Computed values

r²SCAN+rVV10 run on In5Bi3 [I4/mcm], (100) surface finished: surface formation energy = 0.5 J m⁻²
r²SCAN run on Y2Cu2Sn intermetallic [Cmmm] finished: vF (rms) = 4.38 10⁵ m/s, intraband plasma frequency for a-axis polarisation = 3.17 eV, intraband plasma frequency for b-axis polarisation = 3.16 eV, intraband plasma frequency for c-axis polarisation = 5.66 eV
r²SCAN, from the Fermi surface run on CsCl-type OsSi finished: directionally averaged Drude plasma energy = 6.18 eV
r²SCAN run on Zr5Bi intermetallic [Cmmm] finished: ratio of the two largest principal plasma energies (smaller/larger) = 0.84, solar absorptance of a flat surface = 41 %, visible light transmission (VLT) at 10 nm film thickness = 21 %, LSPR quality factor −ε′/ε″ (λ = 633 nm) = 0.00, R at 633 nm = 51 %, difference in %R between polarizations (λ = 633 nm) = 2 points
r²SCAN+rVV10 run on Ca2BiO4 [Pbam] finished: crystallographic density Dx = 5.92 g cm⁻³, cohesive energy = 5.02 eV atom⁻¹, electronic density of states at the Fermi level N(EF) = 0.31 per eV per atom
r²SCAN with the gap of HSE06, with independent particles run on barium strontium titanium oxide (BaSr3Ti4O12) [P4/mmm] finished: maximum principal long-wavelength index of refraction = 2.24, single-oscillator energy E0 = 7.2 eV
r²SCAN run on LiZnPS4 [I-4] finished: bulk modulus B0 = 34 GPa
r²SCAN run on B1 MgTe finished: net magnetization = 0.0 μB/atom